HSE06 hybrid DFT gives the Si-Ti pair (Si_{Al}–Ti_{Al}) in aluminum nitride (charge -1, spin 3/2, about C1 symmetry, nucleus: N with 4 Al at 1.85 to 1.91 Å, 3.51 Å from the atom with the most spin) a p contribution to the site's PAW-sphere spin magnetisation of 0.034 electrons.

rev-vdW-DF2 gives the band of the antisymmetric As-H stretch of AsH2 bonded to Si (one mode per cell) at the reacting site after the step AsH3(g) → AsH2* + H* (at an adatom and the nearest rest atom (bare Si and bare Si)) on clean Si(111)-2×2 with adatoms (1.5 nm² cell) (remark: the product may have lower forms) an average interatomic distance in the bonds that stretch of 1.536 angstrom.

HISS predicts that W on Hf's site in HfO2 in Pca21 (net spin 1 μB at charge +1 and 2 μB at charge 0) (remark: such values missed their lab check) has a Franck–Condon relaxation energy in charge state +1 after a vertical transition from charge state 0 of 1.02 eV, a Huang–Rhys factor on the q = +1 potential energy surface, starting from the q = 0 structure of 19, an effective phonon energy ħΩ in charge state +1, along the +1/0 configuration coordinate of 49 meV, a Franck–Condon relaxation energy in charge state 0 after a vertical transition from charge state +1 of 1.04 eV, a Huang–Rhys factor on the q = 0 potential energy surface, starting from the q = +1 structure of 19 and an effective phonon energy ħΩ in charge state 0, along the +1/0 configuration coordinate of 47 meV.

HSE06 hybrid DFT predicts that the Si_C defect near the SiO₂/4H-SiC(11-20) interface after nitridation of the SiO₂ (3.8 Å into the 4H-SiC from interface 2, at a site bonded to 4 Si) (remark: one site in one model; this method missed its lab check) has an E(+1/0) − E_V in terms of the 4H-SiC valence band edge of 0.45 eV, an ε(+1/0) relative to the conduction band minimum of 4H-SiC, measured downward of 2.69 eV, a +1/0 CTL referenced to the VBM of amorphous SiO₂ of 3.04 eV and a (+1/0) charge transition level below the CBM of amorphous SiO₂ of 4.43 eV.

LAK on r2SCAN geometries gives an O atom (bonded to 3 Ga at 1.86 to 1.93 Å) (the lower in coupling of 2 such) in Ga-Zn-O in the amorphous phase (Ga:Zn at. ratio 5:1) (defect-free, quenched sample 7) (remark: such values missed their lab check; a learned potential made the glass) a NQCC C_Q for ¹⁷O of 2.86 MHz.

r2SCAN+rVV10 predicts that a C atom (bonded to 3 H and N; C-N 1.45 Å) of intact adsorbed Ti(NMe2)4 on bare (-111) surface of monoclinic ZrO₂ (coverage 0.75 per nm²) has a minimum bond distance r_min(C–H) of 1.09 angstrom, a C-H bond length (max) of 1.11 angstrom and a z − z(top heavy atom of the adsorbate-free surface) of 1.2 angstrom.

DFT (PBEsol) gives the band of the scissor of NH2 bonded to Si (2 modes per cell) at the reacting site after the step N-H* + Hf(NMe2)4 → N-Hf(NMe2)3* + HNMe2 on a-Si₃N₄ surface (4.3 NH₂ nm⁻², 4.3 NH nm⁻²) (1.2 nm² cell) (remark: such values missed their lab check in r2SCAN+rVV10; one small patch, and a learned potential made the glass; the product may have lower forms) a mean harmonic wavenumber weighted by IR intensity of 1462 cm^-1.

r2SCAN meta-GGA gives CdTe (F-43m) with Al on 6.25% of the Cd sites (9.0×10²⁰ cm⁻³) (periodic array of neutral dopants, at the undoped r2SCAN+rVV10 lattice, no spin-orbit coupling) (remark: not checked against measurements) a doping-induced valence band edge shift (aligned at the host cores) of -0.115 eV, a spectral weight retained by the valence band edge of 94 %, an Al-projected weight of the valence-band edge of 0.2 %, a ΔE_CBM (doped minus undoped, host cores aligned) of -0.136 eV, a Bloch spectral weight of the CB edge of 98 % and an Al-projected weight of the conduction-band edge of 3.6 %.

r2SCAN meta-GGA predicts that a Si dangling bond (backed by three Si, a centre of the Pb family) near the interface of Si(110)/SiO₂/HfO₂ system (0.8 Å into the Si from interface 4, the lower (110) face of Si against SiO2, total charge 0, reaction: Si• + H2 → Si-H + H) (remark: one path at one site in one model; the released atom ends up bonded, not free; the same calculation in HSE06 missed its lab check) has a relative energy of the initial state (zero: separated neutral dangling bond and H₂ gas molecule) of 0.25 eV, a ΔE_TS vs. DB⁰ + H₂(g) of 0.79 eV and an E_FS relative to neutral DB + H₂(g) of 0.22 eV.

HSE06 on r2SCAN geometries gives a Zn atom (bonded to 4 O; 3.94 Å from the defect) at an O vacancy (charge 0; the missing O was bonded to 2 Ga and 1 Zn; nearest metals Zn at 1.6 Å, Ga at 1.7 Å, Ga at 2.4 Å, Ga at 3.1 Å and Ga at 3.2 Å) in Ga-Zn-O in the amorphous phase (Ga:Zn at. ratio 2:1) (remark: such values missed their lab check; a learned potential made the glass) a ⁶⁷Zn quadrupole coupling constant (C_Q) of 49.5 MHz.

rev-vdW-DF2 predicts that the reaction cyclo[CCHCH2CH2CHCHCH2CH]* + O* → cyclo[CCH2CH2CHCCHCH2CH]* + OH* on Pt(111) (remark: not checked against measurements) has a surface reaction energy ΔE, each adsorbate in its own cell of -0.25 eV.

rev-vdW-DF2 predicts that CH₂CH₂OH(ads) on C₆H₆-precovered Mo(110) with a C₆H₆ areal density of 1.7 × 10^14 cm⁻² (1.75 nm² cell) has a r(O–H) within the adsorbate of 0.99 angstrom.

HSE06 on r2SCAN+rVV10 geometries predicts that a HfSSe (S-Hf-Se from the bottom) on GaSe bilayer in AbbA CaB stacking (sites lettered from the bottom, anions in capitals, strained to a common lattice) (remark: not checked against measurements) has a theoretical energy gap of 1.47 eV.

r2SCAN meta-GGA gives Cu at an interstitial site (Cuᵢ) in cubic diamond (carbon) (neutral, 1 unpaired electron) (remark: rough, as its electronic state depends on the k-points) a Cu–C distance to the 2 nearest C neighbors of 1.69 angstrom, an interatomic distance r(Cu–C) to the 3rd through 4th closest C atoms of 1.76 angstrom, a Cu–C distance (5th nearest C atom) of 1.85 angstrom and a Cu–C distance (6th nearest C atom) of 1.86 angstrom.

LC-ωPBE-D3(BJ)/SMD//B3LYP-D4 predicts that the aqueous cleavage of the Si-N bond of SiF3-NHSi(NH2)3 (a cluster model of silicon nitride) by F⁻ (3 further explicit waters, etchant at 1 mol/L, associative path) (remark: this method missed its lab check) has a relative free energy ΔG of the adduct INT3 at 25 °C with the separated reactants as reference of -0.8 kJ/mol, a fourth transition-state free energy with respect to infinitely separated reactants (hydrogen transfer, 25 °C) of 13.6 kJ/mol, a ΔG of adduct intermediate IM4 with respect to the separate reactants at 25 °C of -49.0 kJ/mol, a Gibbs energy at 25 °C of the fifth transition state, in which the silicon–nitrogen bond breaks, measured from the separate reactants of -16.9 kJ/mol and a ΔG of the product complex vs. separated reactants (25 °C) of -42.8 kJ/mol.

r2SCAN+rVV10 gives the reaction O-SiH2(NHtBu)* + H2O2 → O-SiH(NHtBu)(OH)* + H2O (oxidant's insertion; following O-H* + SiH2(NHtBu)2 → O-SiH2(NHtBu)* + tBuNH2; the grafted Si is bonded to one O of the surface) on α-cristobalite SiO2(101) with 4.9 single silanols per nm² (1.63 nm² cell) a slab HOMO energy vs. vacuum before reaction of -6.45 eV, a slab LUMO energy relative to vacuum before the reaction step of -1.18 eV and an outward dipole moment of the cell at the transition state relative to the unreacted surface of 0.05 e Å.

DFT (PBEsol) gives S diffusion along the Σ7 (21-30)[0001] symmetric tilt grain boundary in hcp Ru (remark: the same calculation in r2SCAN missed its lab check; may depend on the cell's width) a diffusion activation energy along [4-510], including any defect formation of 3.60 eV, an activation energy in the easiest direction minus the bulk value of -1.87 eV and a Q_gb − Q_v + E_seg (minimum over directions, E_seg < 0 for segregation) of -4.36 eV.

transition-state theory on r2SCAN+rVV10 predicts that one HF molecule in glassy GeO₂ (remark: not checked against measurements; a learned potential made the glass; uncertain by an order of magnitude or more; a real film may be far more permeable; in some cells a lower path may be missing, or the gas reacts beyond the saddle, or one of the path's saddles is unconfirmed, so the barrier may be too low) has a dilute-gas permeability at 200 °C (log10 of the value in mol/(m s Pa), median of 5 cells) of -13.4 and a dilute-gas permeability at 400 °C (log10 of the value in mol/(m s Pa), median of 5 cells) of -13.8.

r2SCAN ΔSCF on r2SCAN+rVV10 geometries predicts that a surface Ti atom (bonded to 5 N, and to Br of the adsorbate; level with the adsorbate-free surface's top heavy atom; one of 4 alike) beside intact adsorbed TiBr4 on clean TiN(100) (coverage 0.86 per nm²) (remark: its lab check passed, but had no case like this; its calibration, in a metal, may not carry over) has a binding energy of the Ti 2p3/2 photoemission line (zero at the Fermi level, calibrated using one measured line) of 454.86 eV.

HSE06 hybrid DFT predicts that the oxygen vacancy with added hydrogen near the interface between SiO₂ and (001) silicon (0.5 Å into the amorphous SiO2 from interface 1) (remark: one site in one model; this method missed its lab check) has an isotropic 29Si hyperfine parameter at the most spin-polarized atom in charge state 0 of -540.7 MHz.

DD-r2SCAN gives a vacant S site (Va_{S}) in zinc blende ZnS (net spin 0 μB at charge 0 and 1 μB at charge -1) a ΔQ (0/-1) of 5.97 amu^½ Å and a maximum atomic displacement between charge states 0 and -1 of 0.32 angstrom.

r2SCAN meta-GGA predicts that an O atom (bonded to 1 In and 3 Zn; 3.56 Å from the defect) at an O vacancy holding one H (charge +1; as H on metal; the missing O was bonded to 4 Zn; nearest metals Zn at 1.9 Å, Zn at 1.9 Å, Zn at 2.0 Å, Zn at 2.5 Å and Zn at 3.5 Å) in In-Zn-O in the amorphous phase (In:Zn at. ratio 1:2) (remark: such values missed their lab check; a learned potential made the glass) has a NQCC C_Q for ¹⁷O of -1.51 MHz and a quadrupole asymmetry parameter η of 0.83.

r2SCAN meta-GGA gives an O atom (bonded to 2 Ga; to 3 Ga without the defect; 3.97 Å from the defect) at interstitial H (charge -1; as a hydroxyl; nearest metals Ga at 2.4 Å, Ga at 2.6 Å, Ga at 2.6 Å, Ga at 2.7 Å and Ga at 2.8 Å) in non-crystalline Ga₂O₃ (remark: such values missed their lab check; a learned potential made the glass; metals trap two of the electrons; includes a lasting rearrangement of the glass) a NQCC C_Q for ¹⁷O of -4.59 MHz and a quadrupole asymmetry parameter η of 0.61.

r2SCAN+rVV10 predicts that Pca2₁ Hf₀.₅Zr₀.₅O₂ with 6.25% Mg on cation sites, compensated by vacancies on 3.12% of O sites (clamped to the polar phase's (111) plane at 0% biaxial strain, in its own lowest orientation, one quasi-random Hf15Zr15Mg2O62 cell) has an effective coordination of O atoms of 3.4 and a mean bond length around O of 2.129 angstrom.